Calculated properties

Task: estimate the HSE06 result for avogadrite (potassium fluoroborate) (space group Pnma, orthorhombic).
Answer: calculated minimum vertical band gap 10.30 eV

Q: What does r2SCAN give for ZrNb2CN2 (space group P-3m1, trigonal)?
A: The formation enthalpy is -1.3 eV per atom.

Q: What does PET-OMAD-S (machine-learned potential) give for Hf2ZnIn (space group P4/mmm, tetragonal)?
A: The arithmetic mean of the Voigt and Reuss shear moduli is 48.56 GPa, the Hill-averaged Young's modulus is 126.4 GPa, the stiffness matrix element C11 is 154.9 GPa, the stiffness matrix element C12 is 76.57 GPa, the stiffness matrix element C13 is 86.48 GPa and the stiffness matrix element C33 is 148.2 GPa.

Q: What does r2SCAN give for vanadium replacing W in WTi3C4 (space group I4/mmm, tetragonal) (substituted fraction x = 1/4)?
A: The cell parameter a is 4.312 Å, the c-axis lattice parameter is 8.630 Å, the mean dopant-site bond length (CN = 6) is 2.143 Å and the relative change in volume per atom is -0.725 %.

Task: estimate the r2SCAN result for Ni replacing Si in ilmenite-type zinc metasilicate (space group R-3, rhombohedral) (substituted fraction x = 1/14).
Answer: cell parameter a 4.758 Å, c-axis lattice parameter 13.76 Å, mean dopant-site bond length (CN = 6) 1.866 Å and relative change in volume per atom 0.333 %

Q: What does r2SCAN+SOC give for Ca replacing In in B1 indium monoselenide (substituted fraction x = 1/16)?
A: The near-Fermi-level density of states (DOS, window half-width ≈ 0.4 eV) is 0.402 states/eV per atom.

Q: What does r2SCAN give for In replacing Pd (site 2 of 3) in La2Pd4Al3Si (space group P-4m2, tetragonal) (substituted fraction x = 1/16)?
A: The energy of substitution is 1.0 eV.

Q: What does PBEsol give for Zn2Pt3Si (space group R-3m, rhombohedral)?
A: The stiffness matrix element C44 is 35.41 GPa, the VRH Poisson's ratio is 0.363, the longitudinal sound speed in the polycrystalline material is 4.386 km/s, the speed of sound (shear waves, polycrystal) is 2.031 km/s and the Debye characteristic temperature from elastic data is 275.0 K.

Q: What does r2SCAN+rVV10 give for Bi substituting for Te (site 1 of 2) in In4Te2SeS (space group R3m) (1 in 8) (remark: doubtful: the moment doesn't fit the electron count, so bands are partly filled on this k-mesh)?
A: The M_tot per cell is 0.556 Bohr magnetons and the largest local spin magnetic moment μ_spin is 0.187 Bohr magnetons.

Task: estimate the PET-MAD-S 1.6 (machine-learned potential) result for the (10-10) face of Sc4AgCu2Ga (space group R-3m, rhombohedral) (4.0 Å thick layer).
Answer: surface energy per unit area 1.5 J m⁻²

Q: What does DD-RSH-CAM give for Cd replacing Hg in HgPo (mercury polonide) (space group P3121, trigonal) (8.33% Cd doping)?
A: The calculated largest energy gap near the Fermi level is 0.510 eV and the calculated energy gap between occupied and unoccupied states is 0.510 eV.

Task: estimate the PET-OMat-S (machine-learned potential) result for Tl2RuCl2Br4 (space group C2/m, monoclinic).
Answer: formation enthalpy -0.8 eV per atom

Task: estimate the HSE12 result for a sheet of Hf3Zr2S8Te2 (space group Cm) (2 layers).
Answer: calculated minimum vertical band gap 0.915 eV

Task: estimate the PBEsol result for the (100) surface of GaB2P3 (space group Imm2) (6.7 Å film).
Answer: ionization energy 5.5 eV

Task: estimate the HSE06 result for the (100) face of La2Ni4P3 (space group I-4m2, tetragonal) (5.9 Å thick layer) (remark: doubtful: it includes the strain energy of another functional's geometry).
Answer: surface energy per unit area 1.5 J m⁻²

Task: estimate the PBEsol result for BaIrRh2In4 (space group R-3m, rhombohedral).
Answer: near-Fermi-level density of states (DOS, window half-width ≈ 0.2 eV) 0.522 states/eV per atom, arithmetic mean of the Voigt and Reuss shear moduli 41.76 GPa, Hill-averaged Young's modulus 106.1 GPa, stiffness matrix element C11 178.2 GPa, stiffness matrix element C12 68.61 GPa and stiffness matrix element C13 40.64 GPa